## AgAs<sub>2</sub>CuO<sub>4</sub> (P1, No. 1)
MACE-MPA-0 (machine-learned potential) results
G<sub>VRH</sub>: 13.99 GPa
Young's modulus (Voigt–Reuss–Hill average): 36.05 GPa
Γ-point frequency of the computational cell's topmost phonon branch: 700.7 cm-1
E<sub>mix</sub> (ref. CuAsO<sub>2</sub> and AgAsO<sub>2</sub>, both C2): 31.25 meV per atom
Poisson's ratio (Hill): 0.288
longitudinal wave speed c<sub>L</sub> in a polycrystal: 3.156 km/s

## ordered Hf<sub>2</sub>Fe<sub>2</sub>IrRhAl<sub>1.5</sub>In<sub>0.5</sub> (Fmm2, No. 42)
N12 results
average DOS within approximately ±0.4 eV of the Fermi level: 0.278 states/eV per atom
E<sub>mix</sub> (ref. Hf<sub>2</sub>Fe<sub>2</sub>IrRhAl<sub>2</sub> and Hf<sub>2</sub>Fe<sub>2</sub>IrRhIn<sub>2</sub>, both P-4m2): 7.203 meV per atom

## Ti3Ta2NbRu6 (P4mm), neutral Ru vacancy (next to 2 Nb and 6 Ti), 24-atom cell, from the pure elements
TM results
remark: doubtful: it includes the strain energy of another functional's geometry
ΔE<sub>f</sub>: 2.14 eV

## MnFeCoNi (I-4m2)
HSEsol results
calculated E<sub>gap</sub>: 0.00 eV

## ordered Cd<sub>0.8</sub>Hg<sub>0.2</sub>Se<sub>0.2</sub>Te<sub>0.8</sub> (Imm2, No. 44)
HSE12 results
calculated E<sub>gap</sub>: 1.26 eV

## Hf<sub>6</sub>MnZn<sub>5</sub> (Immm, No. 71)
r2SCAN results
average DOS within approximately ±0.4 eV of the Fermi level: 0.430 states/eV per atom

## lithium aluminum selenide(110) surface (I-42d, No. 122), 10.3 Å slab
r2SCAN results
electron affinity (EA): 3.18 eV

## MoPt<sub>3</sub> (P4/mmm, No. 123), Pt<sub>Mo</sub><sup>×</sup>, supercell of 36 atoms
r2SCAN results
avg. 1NN radial relaxation around the defect (+ outward, − inward): 0.029 Å
maximum host-atom displacement: 0.054 Å

## ordered Ga<sub>0.75</sub>Al<sub>0.25</sub>P<sub>0.25</sub>Sb<sub>0.75</sub> (P3m1, No. 156)
PBEsol results
formation energy per atom: -0.16 eV atom⁻¹

## beta-molybdenum diboride, W<sub>Mo</sub>, 1 in every 8 substituted
r2SCAN results
average DOS within approximately ±0.4 eV of the Fermi level: 0.282 states/eV per atom

## CdPbS<sub>2</sub> (C2/m, No. 12)
r2SCAN results
formation energy per atom: -0.70 eV atom⁻¹

## Ca<sub>2</sub>CrNbO<sub>6</sub> (P2<sub>1</sub>/c, No. 14), (010) facet, film 5.5 angstroms in thickness
PBEsol results
remark: not the ground state
calculated E<sub>gap</sub>: 0.63 eV

## CHfTeZr (P-3m1, No. 164), Ti<sub>Hf</sub>, 1 in every 8 substituted
HSE06 results
energy of substitution: 0.41 eV

## zinc silicate (Zn<sub>2</sub>SiO<sub>4</sub>) (I-42m, No. 121), (101) facet, film 4.0 angstroms in thickness
HSE12 results
ionization potential: 8.29 eV

## I<sub>2</sub>KTl (R-3m, No. 166)
mTASK results
calculated lowest direct bandgap: 5.592 eV

## TiSnTe4 (Cmc21)
mBEEF results
remark: doubtful: it includes the strain energy of another functional's geometry
formation energy per atom: -0.42 eV atom⁻¹